Simulation summary

BEEF-vdW on rev-vdW-DF2 geometries run on clean Pt(111), ordered monolayer of the alcohol C18H38O (R-OH → RO* + ½ H2, R = octadecyl), 4.28 × 10¹⁴ molecules/cm², 2 per cell (remark: this kind of calculation missed its lab check; such changes were mostly too negative) finished: change in work function after coating (Δφ) = -0.89 eV